First-principles data

SrIr2In9 (P6/mmm) (+2.4% biaxial strain in the (11-20) plane) was studied in PBEsol, where its electronic density of states near the Fermi level (within about 0.4 eV) equals 0.326 states/eV per atom, its strain energy equals 7.723 meV/atom and its average in-plane normal stress (+ tensile, − compressive) equals 2.034 GPa.

HfMg4Sc6Zr (I4/mmm) (+2% biaxial strain in the (001) plane, other dimensions held) was studied in HISS, where its electronic density of states near the Fermi level (within about 0.4 eV) equals 0.698 states/eV per atom, its strain energy equals 7.542 meV/atom and its average in-plane normal stress (+ tensile, − compressive) equals 2.402 GPa.

ordered V3W0.5Mo0.5 (P4/mmm) was studied in r2SCAN, where its electronic density of states near the Fermi level (within about 0.2 eV) equals 1.393 states/eV per atom.

CaMgO10Ti4 (Amm2) (+0.5% uniaxial strain along [001]) was studied in PBEsol, where its hole eff. mass (directional harmonic avg.) equals 2.205 mₑ, its strain energy equals 0.105 meV/atom and its uniaxial stress σ (positive in tension) equals 0.489 GPa.

AlCo4GaTi2 (P4/mmm) (P4/mmm order with 33% unlike pairs) was studied in PBEsol+DMFT, where its maximum PM-phase persistent d-shell moment equals 0.244 Bohr magnetons, its largest instantaneous d-shell magnetic moment equals 1.593 Bohr magnetons and its effective mass enhancement equals 1.466.

Within r2SCAN+rVV10, AsB2In2N3 (Imm2) (remark: doubtful: the gap is so narrow that the bands may be crossed or inverted) is found to have a theoretical energy band gap of 0.12 eV.

D019 Fe3Ga (+1.5% biaxial strain in the (0001) plane) was studied in AM05, where its total magnetic moment per atom equals 1.64 μ_B/atom.

MnN2Pd (I-42d) (on the lattice of MnNiN2) was studied in SCAN+rVV10, where its electronic density of states near the Fermi level (within about 0.2 eV) equals 0.562 states/eV per atom.

SrCaTi2O6 (Pmn21) was studied in r2SCAN, where its mass density equals 4.564 g/cm^3, its average nearest-neighbor distance ⟨dNN⟩ equals 2.042 Å, its lattice parameter a equals 7.733 Å, its lattice parameter b equals 5.488 Å, its c-axis length equals 5.478 Å and its mean distance d_avg of the 6 nearest atoms from the Ti site equals 1.962 Å.

MnNi2 (P-3m1) was studied in LDA (remark: not the ground state), where its cell volume per atom equals 10.3 Å^3/atom.

S2Sb (C2/m) (started as C2) was studied in B1WC, where its theoretical lowest direct band-gap energy E_dir equals 2.127 eV.

Within HSE06, LaNa2S4Y (P2/m) is found to have a formation enthalpy of -2.03 eV atom⁻¹.